DFT results

YScIn₂N₄ in #12 by DFT (PBEsol) => electron effective mass 0.21 mₑ
Y₂Cl₂IBr₃ in #1 by rVV10 (remark: doubtful) => electron effective mass 1.17 mₑ
K₂ScSbTeS₃ in #6 by DFT (PBEsol) (remark: doubtful) => electron effective mass 0.41 mₑ
KRhTe₂ in #164 by OFR2 => electron effective mass 0.28 mₑ
BiNbO4 in Cmc21 by r2SCAN+D3(BJ) => electron effective mass 1.03 mₑ
SrCO3 in Imm2 by BEEF-vdW => electron effective mass 0.61 mₑ
Y₂ScInN₄ in #65 by HSE06 hybrid DFT => electron effective mass 0.32 mₑ
KIrSe₂ in #164 by HSE06 hybrid DFT => electron effective mass 0.36 mₑ
MgZnY₄O₈ in #216 by r2SCAN+D3(BJ) => electron effective mass 0.45 mₑ
HgTl2PbCl4 in C2/m by HSE06 hybrid DFT => electron effective mass 0.41 mₑ
TlNa₂CuO₂ in #107 by TASK => electron effective mass 0.44 mₑ
ordered Cd₀.₆Hg₀.₄Te in #44 by HSE06 hybrid DFT => electron effective mass 0.06 mₑ
CsVF₃ in #221 by r2SCAN meta-GGA (remark: doubtful) => electron effective mass 1.58 mₑ
ordered AlP₀.₂Sb₀.₈ in #160 by HSE06 hybrid DFT => electron effective mass 0.18 mₑ
Cd2Si2P3As in C2 by mTASK => electron effective mass 0.35 mₑ
Cs3RbSe2 in P-4m2 by r2SCAN+D3(BJ) => electron effective mass 0.34 mₑ